| Crystal | Symmetry | System | Method | Remark | Surface energy [J/m2] |
|---|---|---|---|---|---|
| GaAl3N3P (11-20) | P3m1 | 4.9 Å thin film | MACE-MPA-0 (machine-learned potential) | - | 1.26 |
| MnP-type nickel germanide (010) | - | 6.9 Å thin film | DFT (PBE) | doubtful: it includes the strain energy of another functional's geometry | 1.44 |
| TaSiC2 (11-20) | R3m | 4.8 Å thin film | rev-vdW-DF2 | doubtful: it includes the strain energy of another functional's geometry | 2.19 |
| InGa2As3 (100) | Imm2 | 8.1 Å thin film | DFT-LDA | - | 0.71 |
| GaAl3As4 (11-20) | P-3m1 | 7.5 Å thin film | DFT (PBE) | doubtful: it includes the strain energy of another functional's geometry | 0.26 |
| rock-salt lithium iodide (110) | - | 6.4 Å thin film | PET-OMAD-S (machine-learned potential) | - | 0.26 |
| BeZn4Se5 (100) | I-4m2 | 5.9 Å thin film | DFT (PBE) | - | 0.36 |
| SnS2 | Pa-3 | (110) surface, 9.0 Å film | PW91 | doubtful: it includes the strain energy of another functional's geometry | -0.09 |